Formula; System; Theory; Remark; Result
electron-impact fragmentation of MoCl5(NH2) gas into the anion MoCl5⁻ and the cation NH2⁺; -; B2GP-PLYP-D3(BJ)//ωB97X-D3(BJ); not checked against measurements; E_th (thermochemical, 0 K) 8.84 eV
breaking of the Ge-O bond in a cluster model of SiGe, GeH2(SiH3)-OH, by HF with H3O⁺ participation in the aqueous phase; extra explicit H2O: 3, etchant: 1 mol/L, preassociated, mechanism: associative; ωB97M-V/C-PCM//B3LYP-D4; "this method missed its lab check; no saddle was found, so a constrained structure stands in for it"; "Gibbs free energy of the first transition state (Ge-F bond formation and H transfer) relative to the separated reactants at 25 °C 28.6 kJ/mol; relative free energy of TS2 at 25 °C (Ge-O cleavage, separated reactants taken as zero) 14.6 kJ/mol"